Calculations on an O atom (neighbours Ga at 1.82 Å (which has 3 O), In at 2.13 Å (5 O), In at 2.19 Å (6 O); 2.79 Å from the defect) at an O vacancy (charge +1; the missing O was bonded to 1 In and 2 Ga; nearest metals Ga at 1.8 Å, Ga at 2.0 Å, In at 2.5 Å, In at 3.2 Å and Ga at 3.7 Å) in a-InGaZnO4 obtained at a quenching rate of 3 K ps⁻¹ with DFT-r2SCAN (remark: a learned potential made the glass; this form is never the stable one in HSE06) yield a spin-up minus spin-down s-electron count in the atomic PAW sphere of 0.003 electrons and a np↑ − np↓ within the atomic PAW sphere of 0.084 electrons.